At the DFT-r2SCAN level, Mo_W in TaV2W2Si10 (I4/mmm) (25% Mo doping) shows a lattice constant a of 3.185 Å, a lattice constant c of 39.30 Å, a mean distance from the doped site to its 10 nearest neighbours of 2.613 Å and a change in volume per atom of -0.022 %.
At the DFT-r2SCAN level, Zn_Al (next to 6 Al, 3 Ta and 3 Ti) in Ti3Ta2Al2C3 (R3m) (1 of 8 replaced) shows a lattice constant a of 3.087 Å, a lattice constant c of 48.62 Å, a mean distance from the doped site to its 12 nearest neighbours of 2.969 Å and a change in volume per atom of 0.028 %.
At the DFT-r2SCAN level, In substituting for Si in La3CuSiS7 (P63) (1 in 4) shows a lattice constant a of 10.34 Å, a lattice constant c of 5.930 Å, a mean distance from the doped site to its 4 nearest neighbours of 2.436 Å and a change in volume per atom of 0.921 %.
At the DFT-r2SCAN level, In2Ga3P3S3 (Pmm2) shows a lattice constant a of 3.898 Å, a lattice constant b of 11.93 Å, a lattice constant c of 5.481 Å, a density of 4.092 g/cm³, a mean distance to the nearest neighbour of 2.348 Å and a mean distance from Ga to its 4 nearest neighbours of 2.355 Å.
According to DFT-r2SCAN, vanadium incorporated on the niobium sublattice (site 2 of 5) in Nb14MoIn (P4/mmm) (1 of 28 replaced) has a lattice constant a of 6.584 Å, a lattice constant c of 6.614 Å, a mean distance from the doped site to its 8 nearest neighbours of 2.865 Å and a change in volume per atom of -0.774 %.
According to DFT-r2SCAN, F_O (site 2 of 6) in ordered Hf2.5Zr0.5N2O3 (Cm) (8.33% F doping) has a lattice constant a of 10.48 Å, a lattice constant b of 4.073 Å, a lattice constant c of 10.57 Å, a mean distance from the doped site to its 3 nearest neighbours of 2.263 Å and a change in volume per atom of 0.698 %.
According to DFT-r2SCAN, BaPdIn (P213) has a lattice constant a of 7.226 Å, a density of 6.312 g/cm³, a mean distance to the nearest neighbour of 2.834 Å and a shortest distance between two atoms of 2.635 Å.
According to DFT-r2SCAN, Al_Ge (next to 1 Ge and 3 Sn) in Sn2Ge3C (Cm) (1 of 18 replaced) has a lattice constant a of 13.16 Å, a lattice constant b of 3.903 Å, a lattice constant c of 5.694 Å, a mean distance from the doped site to its 4 nearest neighbours of 2.582 Å and a change in volume per atom of 0.093 %.
According to DFT-PBEsol, GdNiO3 (R-3c) has a lattice constant a of 5.380 Å and a lattice constant c of 12.41 Å.
According to DFT-r2SCAN, Sb substituting for Se in Sn3SeTe2 (P-3m1) (1 in 4) has a lattice constant a of 4.415 Å, a lattice constant c of 10.87 Å, a mean distance from the doped site to its 6 nearest neighbours of 3.055 Å and a change in volume per atom of 0.303 %.
According to DFT-r2SCAN, Ir3NiSi2 (P-4m2) has a lattice constant a of 3.915 Å and a lattice constant c of 5.549 Å.
According to DFT-r2SCAN, Co_Ru in ScRuAl5 (P4/mmm) (1 of 4 replaced) has a lattice constant a of 4.177 Å, a lattice constant c of 6.697 Å, a mean distance from the doped site to its 8 nearest neighbours of 2.434 Å and a change in volume per atom of -1.432 %.